DFT results

crystal & space group & case & theory & remark & result \\
\hline
amorphous phase of InGaZnO$_{4}$ (270 K/ps quench) & - & O atom (bonded to 3 In and 1 Zn; 2.61 Å from the defect) at an O vacancy holding one H (charge +1; as H on metal; the missing O was bonded to 2 In and 1 Ga; nearest metals Ga at 1.9 Å, In at 2.3 Å, In at 2.6 Å, Zn at 2.8 Å and In at 3.1 Å) & DFT-r2SCAN & not checked against measurements; a learned potential made the glass; without the cell's charged background, about 0.2 eV higher per unit of positive charge; with the core hole its sign may differ & initial-state contribution to the O 1s binding energy shift from the average over O atoms in the defect-free film 0.54 eV; ΔE$_{B}$(O 1s, initial state) with respect to the same site in the defect-free cell 0.35 eV \\
quartz (silica) & P3$_{2}$21 & Cr atom occupying a Si lattice site (CrSi), charge -2, spin 2, about C2 symmetry, nucleus: O with 1 Si at 1.55 Å and 1 Cr at 1.97 Å, 1.97 Å from the atom with the most spin, mean of 2 alike & r2SCAN on HSE06 geometries & - & ¹⁷O C$_{Q}$ -2.21 MHz; net spin within the atom's Voronoi cell 0.069 electrons \\